First-principles data

According to LDA, TiTaNbC$_{3}$ in P3m1, No. 156 (biaxial ε$_{∥}$ = +1.5%, (10$\bar{1}$0) plane) has a c-axis length of 7.665 angstrom, a D$_{calc}$ of 9.285 g/cm^3, a nearest-neighbor distance averaged over all atoms of 2.177 angstrom, a minimum first-shell distance around Ti of 2.154 angstrom, a d$_{max}$ from Ti to its first coordination shell of 2.199 angstrom and a strain component in the direction normal to (10$\bar{1}$0) of -0.909 %.